Calculated properties

crystal, symmetry, case, functional, surface formation energy [J m-2]
monoclinic Rh7Al3(100) surface, C2/m, film 12.8 angstroms in thickness, PBEsol, 2.35
cubic NbIrCuAl(110) surface, F-43m, film 6.5 angstroms in thickness, PBEsol, 2.15